Within HSE06-D3(BJ)//r2SCAN+rVV10, the etch step (*N)2SiF2 + HF(g) + HF(g) → (*N)SiF3 + *NH + HF(g) (HF breaking the Si-N back bond, with a second HF as the proton's relay; once the site has reacted with 1 HF; the site also has a dative bond to *NH2) on (0001)-oriented β-Si3N4 capped with F and NH at respective areal densities of 6.0 and 6.0 per nm² (lateral cell size: 1.50 nm²) (remark: one edge is a state of the slab's back) is found to have a computed band gap of the thin slab before the reaction step, including surface states of 5.00 eV, an energy of the highest occupied state of the initial slab, referenced to vacuum of -7.13 eV and a LUMO level of the slab before the etch step (E_vac = 0) of -2.13 eV.